| Formula | Symmetry | System | Theory | Electron work function [eV] |
|---|---|---|---|---|
| Sc3Ir2Zn | P4/mmm | (101) surface, 6.1 Å film | r²SCAN | 3.52 |
| Sc3CP | Cmcm | (110) surface, 10.0 Å film | optPBE-vdW | 3.57 |